DFT results

Within DFT-HSE06, TiNiPt2AlGa [Pmm2, no. 25] (Pmm2 order with 100% unlike pairs) (remark: doubtful: it includes the strain energy of another functional's geometry) is found to have an energy relative to the Pmm2 order with 0% unlike pairs of -9.313 meV/atom.